First-principles data

LAK on r2SCAN geometries run on In-Ga-Zn oxide (amorphous, 10:1:1 metal atomic ratio), In atom (bonded to 6 O; 3.64 Å from the defect) at interstitial H (charge +1; as a hydroxyl; nearest metals Ga at 2.4 Å, In at 2.6 Å, In at 2.8 Å, In at 2.9 Å and Zn at 3.2 Å) (remark: such values missed their lab check, which had only other elements; a learned potential made the glass; includes a lasting rearrangement of the glass) finished: ¹¹⁵In quadrupolar coupling constant C_Q = -131 MHz